How well do first-principles methods describe hexagonal CaLi2?

Lattice constant a. Calculations give 6.129 Å with GGA-PBEsol. In the lab it is 6.26 Å (MgZn2 type (C14), X-ray diffraction) and 6.248 Å (C14).